Simulation summary

Formula  System  Method  KE(defect N)/KE(mode)  Fraction of the mode's kinetic energy on one N atom 1.34 Å from the defect N atom  Fraction of the mode's kinetic energy on a Sc atom 2.00 Å from the defect's N atom  Fraction of the mode's kinetic energy on a Ga atom 1.84 Å from the defect's N atom  Inclination to the c axis of the motion of the nitrogen atom in the defect [°]
gallium nitride (GaN)  complex formed by a nitrogen interstitial and scandium replacing gallium (N_i–Sc_Ga), charge 0, C1 but nearly Cs symmetry, local vibrational mode: the 2nd highest of 3, an asymmetric Ga-N-Sc stretch  DFT-r2SCAN  0.66  0.16  0.07  0.03  18